K2TlAsF6 (No. 146) | DFT (r2SCAN) | harmonic mean of the directional hole effective masses 1.669 m0
Ba4N2HBr (No. 166) | DFT (LDA) | harmonic mean of the directional hole effective masses 1.352 m0
Na2HgSnSeS3 (No. 1) | DFT-PBEsol | harmonic mean of the directional hole effective masses 0.585 m0 | VRH shear modulus G 7.20 GPa | polycrystalline Young's modulus (Hill) 19.87 GPa | highest zone-center phonon frequency of the computed cell 335.0 cm-1 | energy relative to the composition-weighted average of Na2HgSnSe4 and Na2HgSnS4 in their I-4 forms 0.595 meV per atom | Poisson's ratio (Hill) 0.380
MnMg3Se4 (No. 111) | DFT (r2SCAN) (remark: doubtful) | harmonic mean of the directional hole effective masses 0.950 m0
InGa2AlSb2As2 (No. 8) | DFT (r2SCAN) | harmonic mean of the directional hole effective masses 0.098 m0
Rb2MgHgF6 (Fm-3m) | DFT (LDA) (remark: doubtful) | harmonic mean of the directional hole effective masses 3.890 m0
NaLaTe2 (No. 166) | r2SCAN+D4 | harmonic mean of the directional hole effective masses 0.887 m0
RbYIn2Br6 (No. 146) | DFT-PBEsol | harmonic mean of the directional hole effective masses 1.050 m0 | VRH shear modulus G 2.53 GPa | polycrystalline Young's modulus (Hill) 7.14 GPa | single-crystal elastic constant C11 20.61 GPa | single-crystal elastic constant C12 17.53 GPa
CdPb2HgSTe3 (No. 6) | DFT (LDA) (remark: doubtful) | harmonic mean of the directional hole effective masses 0.398 m0
Cs2Rb2IBr3 (No. 8) | DFT-PBEsol | harmonic mean of the directional hole effective masses 1.352 m0 | VRH shear modulus G 5.42 GPa | polycrystalline Young's modulus (Hill) 14.12 GPa | highest zone-center phonon frequency of the computed cell 88.20 cm-1 | energy relative to the composition-weighted average of CsRbBr2 and CsRbI2 in their P-6m2 forms 5.657 meV per atom | Poisson's ratio (Hill) 0.303
La2Hf2O7 (No. 12) | DFT (r2SCAN) (remark: doubtful) | harmonic mean of the directional hole effective masses 1.820 m0
LiCaScF6 (No. 143) | DFT (r2SCAN) (remark: doubtful) | harmonic mean of the directional hole effective masses 4.321 m0
CsK2Ac3Te6 (No. 12) | DFT-PBEsol | harmonic mean of the directional hole effective masses 0.453 m0 | VRH shear modulus G 13.63 GPa | polycrystalline Young's modulus (Hill) 34.54 GPa | highest zone-center phonon frequency of the computed cell 122.1 cm-1 | energy relative to the composition-weighted average of CsAcTe2 and KAcTe2 in their R-3m forms 9.790 meV per atom | Poisson's ratio (Hill) 0.267
Mg2Ga2Se3Te2 (No. 164) | rev-vdW-DF2 | harmonic mean of the directional hole effective masses 0.346 m0 | VRH shear modulus G 19.87 GPa | polycrystalline Young's modulus (Hill) 49.89 GPa | single-crystal elastic constant C11 77.79 GPa | single-crystal elastic constant C12 28.31 GPa
Pb2MgS3 (No. 164) | DFT (r2SCAN) | harmonic mean of the directional hole effective masses 0.254 m0
Be2Cd2Se3S (No. 8) | r2SCAN+D3(BJ) | harmonic mean of the directional hole effective masses 0.412 m0
Ca2SbF (No. 59) | DFT-PBEsol | harmonic mean of the directional hole effective masses 0.262 m0 | VRH shear modulus G 25.16 GPa | polycrystalline Young's modulus (Hill) 64.02 GPa | Poisson's ratio (Hill) 0.272 | speed of sound (longitudinal, polycrystalline) 4.654 km s⁻¹
Rb2KTlI4 (No. 10) | DFT (r2SCAN) (remark: doubtful) | harmonic mean of the directional hole effective masses 1.747 m0
Ca2SnPb3Te6 (C2) | vdW-DF3-opt1 | harmonic mean of the directional hole effective masses 0.151 m0
SrGeV2O8 (C2/m) | DFT-PBEsol | harmonic mean of the directional hole effective masses 1.827 m0 | VRH shear modulus G 37.58 GPa | polycrystalline Young's modulus (Hill) 94.02 GPa | Poisson's ratio (Hill) 0.251 | speed of sound (longitudinal, polycrystalline) 5.361 km s⁻¹
Pb4SSe2Te (No. 160) | vdW-DF-C09 (remark: doubtful) | harmonic mean of the directional hole effective masses 0.122 m0
Ba2BO3Br (No. 164) | DFT-PBEsol | harmonic mean of the directional hole effective masses 1.636 m0 | VRH shear modulus G 21.57 GPa | polycrystalline Young's modulus (Hill) 56.45 GPa | single-crystal elastic constant C11 103.7 GPa | single-crystal elastic constant C12 45.59 GPa | single-crystal elastic constant C13 25.22 GPa
Sr2AuP (Fm-3m) | DFT-PBEsol | harmonic mean of the directional hole effective masses 0.151 m0 | VRH shear modulus G 30.66 GPa | polycrystalline Young's modulus (Hill) 76.64 GPa | single-crystal elastic constant C11 108.9 GPa | single-crystal elastic constant C12 22.13 GPa
Ca2HgI4 (No. 166) | rVV10 | harmonic mean of the directional hole effective masses 0.618 m0 | VRH shear modulus G 7.38 GPa | polycrystalline Young's modulus (Hill) 18.86 GPa | single-crystal elastic constant C11 28.51 GPa | single-crystal elastic constant C12 8.33 GPa